First-principles data

With GFN1-xTB (tight binding), we obtain for rhombohedral ordered AlP0.5As0.5 [R3m] a volume of 21.5 Å³/atom.
With DFT-PBEsol, we obtain for InGaPAs [R3m] a volume of 24.2 Å³/atom.
Calculations on rhombohedral magnesium metastannate [R-3] (R-3 configuration, 62% heteroatomic pairs) with rigid-ion Morse (force field) yield a volume of 11.6 Å³/atom.
With DFT-r2SCAN, we obtain for HfNb2N3 [P2/m] (at 15 GPa) a volume of 10.5 Å³/atom.
Calculations on MnFePtNi5 [P4/mmm] (-3% biaxial strain in the (100) plane) with PET-OMat-S (machine-learned potential) yield a volume of 11.4 Å³/atom.
Calculations on VPt2Se6 [C2/m] (-3% biaxial strain in the (001) plane) with PBE+D3(BJ) yield a volume of 19.5 Å³/atom.
Calculations on Ru3Ir [Pmm2] with DFT-PBEsol yield a volume of 13.5 Å³/atom.
With DFT-PBE, we obtain for rhombohedral RuCo2Ni2Si10 [R-3m] ((0001) biaxial strain, ε = -1%) a volume of 13.2 Å³/atom.